Computed values

compound, functional, remark, result
CdS/Hg0.375Mg0.625S0.9375Te0.0625 interface (substrate: CdS(001)), HSE06 + spin-orbit coupling, -, conduction-band edge of Hg0.375Mg0.625S0.9375Te0.0625 above that of CdS 0.137 eV; valence-band edge of CdS above that of Hg0.375Mg0.625S0.9375Te0.0625 -0.207 eV; theoretical energy gap of CdS 2.109 eV; theoretical energy gap of Hg0.375Mg0.625S0.9375Te0.0625 2.038 eV
Fm-3m HfN(100) on Pnma CaSnO3(001), r2SCAN+rVV10, -, closest atomic contact across the interface 1.92 Å; interface dipole barrier -1.25 eV
largely disordered Pt3Zr on amorphous ZrO2 with 4.5 O/nm² between them, r2SCAN, a learned potential made the glass, Φm of the separated electrode 4.878 eV
"tetragonal CuInSe2(103)/tetragonal AgAlSe2(103), lattice match 2", r2SCAN+rVV10 with HSE06 band edges, not checked against measurements, valence-band edge of CuInSe2 above that of AgAlSe2 0.70 eV; conduction-band edge of CuInSe2 above that of AgAlSe2 -0.87 eV